| formula | space group | system | theory | remark | result |
|---|---|---|---|---|---|
| Ga₂O₃ in the amorphous phase | - | Ga atom (bonded to 5 O at 1.92 to 2.05 Å), quenched, defect-free, sample ID 4 | r2SCAN with semicore states | such values missed their lab check; a learned potential made the glass; the sign means little, as η is near 1 | ⁷¹Ga QCC (C_Q) -20.6 MHz |
| F loss from adsorbed Mo(NH)F₄ to give Mo(NH)F₃* and F* on β-Mo₂N(001) with Mo/N termination | - | - | harmonic transition-state theory on RPBE//rev-vdW-DF2 | - | log10(k_f/s⁻¹) at 200 °C 7.5; log10(k_f/s⁻¹) at 300 °C 8.5; log10(k_f/s⁻¹) at 400 °C 9.2; log10 of the site-normalized backward rate constant in s⁻¹ at unit coverages, 300 °C 5.0 |
| bare W(110) slab | - | HfCl4 adsorbed on a full inhibitor layer of butyltrihydroxysilane (bound by Si(nBu)(OH)3 → SiC4H11O3* + ½ H2; 5.4 per nm²), A = 1.48 nm², P = 10 Pa | transition-state theory on optB88-vdW//r2SCAN+rVV10 | not checked against measurements; with estimated vibrations | log10 of the fractional coverage of physisorbed or chemisorbed intact molecules in equilibrium with the gas at 250 °C, not counting reactions -8.3 |
| silicon | - | nitrogen–gold defect pair (N_Si–Au_Si), charge -1, spin 1/2, about Cs symmetry, nucleus: Si with 3 Si at 2.31 to 2.35 Å and 1 Au at 2.38 Å, 2.38 Å from the atom with the most spin, mean of 2 alike | DD-PBE0 on HSE06 geometries | the isotropic part lacks core polarization | Si-29 contact hyperfine constant -97.6 MHz; A_dip(²⁹Si) (A∥ = A_iso + 2A_dip) -19.9 MHz |
| diamond-cubic Ge | Fd-3m | vacancy of Ge, in its lowest form at each charge | hybrid DFT (HSE06) | the spin is unsure | relaxation volume in charge state -2 with the Fermi level at the valence band maximum -18.3 Å3; relaxation volume in charge state -2 with the Fermi level at the conduction band minimum -34.5 Å3; lower bound over defect orientations of the formation energy change per unit tensile biaxial strain in the (001) plane, charge -2, Fermi level at VBM 66 meV/%; biaxial strain coefficient of the defect formation energy ((001) plane, tensile positive), highest value over all orientations, charge state -2, Fermi energy at the valence-band edge 190 meV/%; strain sensitivity of the defect formation energy under [110] uniaxial tensile stress, signed minimum over orientations (q = -2, Fermi level at VBM) 32 meV/%; maximum strain derivative of the defect formation energy over orientations, uniaxial tension along [110], charge state -2, Fermi level at the VBM 93 meV/% |
| polar orthorhombic (Pca21) Hf0.5Zr0.5O2 with Sb on 6.25% of the cation sites and compensating vacancies on 1.56% of the O sites | - | stress-free, one quasi-random Hf15Zr15Sb2O63 cell, single domain, axis 1 the long one and 3 along the polarization as counted from fluorite | hybrid DFT (HSE06) | not checked against measurements | piezoelectric stress coefficient e33 -1.12 C/m²; piezoelectric stress coefficient e31 -1.81 C/m²; piezoelectric stress coefficient e32 -1.39 C/m²; piezoelectric stress coefficient e15 -0.36 C/m²; piezoelectric stress coefficient e24 0.56 C/m² |
| TiO₂ (rutile) | - | (100) film at +3% biaxial strain, space group Pnn2, the ideal rutile cell's axes, single domain at 0 K and fixed strain | r2SCAN+rVV10 with PBEsol's Born charges and ε∞ | this method missed its lab check; the cell is polar, so this may be a frozen ferroelectric's response; undoped rutile TiO2 comes out much too soft | secant permittivity along the film normal between ±1 MV/cm 151; out-of-plane ΔP at 1 MV/cm 13.32 μC/cm²; ESD (1 MV/cm, field normal to film) 6.94 J/cm³ |
| coincidence interface of Rh(111) with β-Si3N4(0001) | - | 25:3 heterointerface supercell, azimuthal angle 30°, misfit strain of 2% and 2% accommodated in Si₃N₄ | DFT-PBEsol | the same calculation in r2SCAN missed its lab check; an idealized interface | interfacial adhesion energy 2.66 J/m^2 |
| a-SiO₂ with a surface OH coverage of 4.1 per nm² | - | tetrakis(tert-butoxo)hafnium adsorbed on a full inhibitor layer of acetic acid (bound by AcOH + OH* → C2H3O2* + H2O; 3.4 per nm²), less one molecule per cell,, A = 1.45 nm², P = 10 Pa | transition-state theory on rev-vdW-DF2//r2SCAN+rVV10 | not checked against measurements; one patch of a glass that a learned potential made; the slab has a lower form; with estimated vibrations | log10 of the fractional coverage of physisorbed or chemisorbed intact molecules in equilibrium with the gas at 250 °C, not counting reactions -10.6 |
| tetragonal CaCu₂Si₂ | I4/mmm | r2SCAN-relaxed structure | PBEsol + Boltzmann transport with a constant mean free path | not checked against measurements | three-axis-averaged transverse orbital Δρ/ρ(0) at Bℓ = 100 T nm (ℓ the mean free path) 0.50 %; three-axis-averaged transverse orbital Δρ/ρ(0) at Bℓ = 1000 T nm (ℓ the mean free path) 19 %; longitudinal orbital magnetoresistance Δρ/ρ at Bℓ = 100 T nm, averaged over three axes 0.20 %; longitudinal orbital magnetoresistance Δρ/ρ at Bℓ = 1000 T nm, averaged over three axes 9.1 % |
| V–Kr pair (neutral atoms, isolated) | - | putative electronic ground state | scalar-relativistic r2SCAN | - | HOMO energy at 0.25 Å -2.05 eV; HOMO energy at 0.3 Å -3.41 eV; HOMO energy at 0.35 Å -3.09 eV; HOMO energy at 0.4 Å -2.42 eV; HOMO energy at 0.45 Å -2.24 eV; HOMO energy at 0.5 Å -2.30 eV |
| interstitial O in amorphous InGaZnO4 (cooled at 3 K/ps) | - | charge -2, as an oxide ion, with O bonded to Ga at 1.88 Å, Ga at 1.94 Å, In at 2.16 Å | DFT (r2SCAN) | a learned potential made the glass | ω_max of the defect (harmonic, host fixed) 613 cm^-1; net charge on that O (Bader partitioning) -1.34 e |
| monoclinic hafnium oxide | - | interstitial cobalt (Coᵢ) diffusion, path: the lowest for long-range travel along one line, charge +2 | DFT (r2SCAN) | a change of spin could lower the barrier; a rival form or path lies close; the supercell may bias an open shell's anisotropy; not checked against measurements | biaxial strain sensitivity of the activation energy for migration, (001) plane, tension positive -55 meV/%; dE_m/dε (uniaxial stress ∥ [100], tensile ε > 0) -21 meV/% |
| triclinic ordered Hf₀.₅Zr₀.₅O₂ | P1̄ | arsenic on the zirconium site, chemically ordered alloy | DFT (r2SCAN) | - | nearest-neighbour distance d_NN of As (neighbour: O), charge +1 1.82 Å; Δr(As) from the lattice site, q = +1 0.26 Å; nearest-neighbour distance d_NN of As (neighbour: O), charge -1 1.85 Å; Δr(As) from the lattice site, q = -1 0.35 Å |
| amorphous In-Ga-Zn-O (In:Ga:Zn = 2:2:1) | - | Ga atom (bonded to 4 O; 3.45 Å from the defect) at interstitial H (charge -1; as a hydroxyl; nearest metals Ga at 2.3 Å, Ga at 2.8 Å, In at 2.9 Å, Zn at 2.9 Å and In at 3.3 Å) | HSE06 on r2SCAN geometries | such values missed their lab check; a learned potential made the glass; metals trap two of the electrons, and in HSE06 such forms are almost never as stable as charge +1; includes a lasting rearrangement of the glass; the sign means little, as η is near 1 | ⁷¹Ga QCC (C_Q) -18.0 MHz |
| loss of one H atom from adsorbed AlH(CH₃)F to the surface, forming Al(CH₃)F* and H*, on Al-terminated RuAl(100) | - | - | harmonic transition-state theory on rev-vdW-DF2 | this method missed its lab check on barriers | log10(k_f/s⁻¹) at 200 °C 3.2; log10(k_f/s⁻¹) at 300 °C 5.0; log10(k_f/s⁻¹) at 400 °C 6.4; log10 of the site-normalized backward rate constant in s⁻¹ at unit coverages, 300 °C 11.3; log10 of the reaction probability per incident gas molecule at 300 °C 0.0 |
| oxygen vacancy in TiN(001)/amorphous ZrO₂/TiN(001) capacitor stack with 5.2 nm⁻² of additional oxygen | - | 5.9 angstrom from the electrode's outer atomic plane at interface no. 2, inside non-crystalline ZrO₂, bonding partners 4 Zr, 8.6×10¹³ per square centimetre | hybrid DFT (HSE06) | one site in one model | defect charge state in electronic equilibrium with the electrode 2 e; number of electrons transferred from the defect to the electrode (Bader) 0.71; shortest Zr-Zr distance across the vacancy 3.66 Å |
| the gas-phase reaction [BPh3]2 → 2 BPh3 | - | - | ωB97M(2)//PBE0-D3(BJ) | not checked against measurements; the dimer is a loose pair | reaction enthalpy for dissociation at 298 K 57.5 kJ mol⁻¹ |
| H⁻ production by DEA to gas-phase CF₃CHO with CF₃CO as the neutral fragment | - | parent molecule: trifluoroacetaldehyde | r2SCAN-D4//ωB97X-D3(BJ) | not checked against measurements | 0 K thermochemical threshold energy 3.06 eV |
| an antiparallel bilayer of boron phosphide on WS2 in AbA Cb stacking | - | sites lettered from the bottom, anions in capitals, strained to a common lattice | r2SCAN+rVV10 | not checked against measurements | vacuum-aligned VBM at K (upper-side vacuum) -5.308 eV; layer-resolved VBM weight (layer 1, numbered bottom to top) 16 %; layer-resolved VBM weight (layer 2, numbered bottom to top) 84 %; CB edge position (K point) vs. top vacuum level -4.252 eV; layer 1 character of the conduction-band minimum (bottom layer = 1) 2 %; layer 2 character of the conduction-band minimum (bottom layer = 1) 98 % |
| ScAl7N8 | Cm | interstitial Si, an ordered alloy | DFT (r2SCAN) | this charge state isn't settled | nearest-neighbour distance d_NN of Si (neighbour: N), charge +2 1.72 Å; nearest-neighbour distance d_NN of Si (neighbour: N), charge -1 1.74 Å; nearest-neighbour distance d_NN of Si (neighbour: N), charge -2 1.81 Å |
| cubic niobium | Im3̄m | migration of the niobium vacancy, diffusion of a constituent element | RPBE on r2SCAN geometries | - | diffusion activation energy at the equilibrium vacancy concentration 3.15 eV |
| amorphous MoO3 with 4.1 OH per nm² (a model of molybdenum's native oxide) | - | aniline adsorbed, 1.46 nm² cell | optB88-vdW//r2SCAN+rVV10 | not checked against measurements; an electron probably moves on adsorption; one patch of a glass that a learned potential made; the adsorbed molecule is an ion | energy of molecular adsorption, with negative values meaning bound -1.13 eV |
| otherwise H-covered 4H-SiC(0001) with bilayer steps | - | reaction PH3(g) → PH2* + H* (dissociative adsorption; PH2 goes to the Si atom and H to the C atom) at an atom of a step's edge and a top atom bonded to it (bare C and bare Si), 2.62 nm² cell | r2SCAN+rVV10 | not checked against measurements | adsorption energy before reaction (negative if bound) -1.09 eV; energy of reaction, from isolated reactants to product -3.18 eV |